Calculated properties

| formula | space group | functional | ΔHf [eV/atom] |
|---|---|---|---|
| magnesium silver aluminum germanide (Mg3AgAl3Ge2) | P-62m | r2SCAN meta-GGA | -0.15 |
| rubidium sodium lead fluoride (Rb3NaPb2F9) | P-3m1 | r2SCAN meta-GGA | -2.67 |
| SrAu2Sb2 | P4/nmm | r2SCAN+rVV10 | -0.56 |
| ZrRaSi3O9 | P-6c2 | r2SCAN meta-GGA | -3.28 |
| strontium silver gold oxide (Sr2AgAuO4) | C2/m | r2SCAN meta-GGA | -1.70 |
| Y6Sn2SbSe3 | C2/m | r2SCAN+rVV10 | -1.57 |
| La5As2O10Br | C2/m | r2SCAN meta-GGA | -3.09 |
| yttrium beryllium iodide (Y4BeI5) | C2/m | r2SCAN+rVV10 | -1.16 |
| sodium manganese indium fluoride (NaMnInF6) | P42nm | r2SCAN+U | -2.93 |
| scandium gold silicide (Sc5Au2Si2) | Cmce | r2SCAN meta-GGA | -0.81 |
| La-Sc-Pt-Zn compound La2ScPt4Zn3 | P-4m2 | r2SCAN meta-GGA | -0.95 |
| Tl4Te2Se5 | Cm | r2SCAN+rVV10 | -0.23 |